{"compound": "scandium dioxide (ScO₂)", "space_group": "#136", "method": "MACE-MPA-0 (machine-learned potential)", "formation energy per atom [eV atom⁻¹]": -2.72}
{"compound": "BaCdBiF", "space_group": "P4/nmm", "method": "vdW-DF-C09", "calculated smallest direct gap [eV]": 0.173}
{"compound": "In₄GaP₂As₃", "space_group": "#8", "method": "HSE", "calculated Eg [eV]": 0.76}
{"compound": "CeLi₂Zn₃", "space_group": "#191", "method": "GGA-PBEsol", "electron spin polarization in an energy window around EF [%]": 55.90, "largest atomic spin magnetic moment [μB]": 0.741}
{"compound": "ScPbIO₆", "space_group": "#149", "system": "using the GaPbIO₆ cell parameters", "method": "r2SCAN+rVV10", "calculated smallest direct gap [eV]": 2.392}
{"compound": "Ir₃Si₂", "space_group": "#164", "system": "biaxial ε∥ = +1%, (0001) plane", "method": "GGA-PBEsol", "DOS within ~0.2 eV of EF [states/eV per atom]": 0.203, "strain-induced change in total energy [meV/atom]": 3.084, "average of the two in-plane principal stresses (tension taken as positive) [GPa]": 3.626}
{"compound": "Pt3Ir2Co5", "space_group": "P3m1", "method": "optB88-vdW", "DOS within ~0.2 eV of EF [states/eV per atom]": 1.280, "electron spin polarization in an energy window around EF [%]": -17.79, "largest atomic spin magnetic moment [μB]": 1.800}
{"compound": "LaCe2Fe3Ge9", "space_group": "Fmm2", "system": "+1% biaxial strain in the (001) plane", "method": "r²SCAN", "longest Ge bond length in the first coordination shell [Å]": 2.347, "strain perpendicular to the (001) plane [%]": -0.788}
{"compound": "Ag2LiSbSe4", "space_group": "I-42m", "method": "rMS-RPBEl", "formation energy per atom [eV atom⁻¹]": -0.28}
{"compound": "Sc₃Au₂Cu", "space_group": "#164", "method": "BLYP", "calculated Eg [eV]": 0.00}
{"compound": "RbTl₂TaSe₄", "space_group": "#121", "method": "PET-OMat-S (machine-learned potential)", "lowest optical phonon frequency at Γ (imaginary shown as negative) [cm-1]": 25.95}
{"compound": "Y₆LuGaO", "space_group": "#216", "method": "HSE", "remark": "doubtful: it includes the strain energy of another functional's geometry", "formation energy per atom [eV atom⁻¹]": -0.74}
{"compound": "Nb₄Mo₂Si₃Ge", "space_group": "#8", "method": "GGA-PBEsol", "formation energy per atom [eV atom⁻¹]": -0.55}
{"compound": "CsYMnCl₆", "space_group": "#149", "method": "BLYP", "net magnetic moment μ [Bohr magnetons per atom]": 0.56}
{"compound": "Ir3Cd7", "space_group": "Im-3m", "method": "MVS", "DOS within ~0.4 eV of EF [states/eV per atom]": 0.477}
{"compound": "ScFeMo₄", "space_group": "#12", "method": "PET-OMat-S (machine-learned potential)", "B0 [GPa]": 177}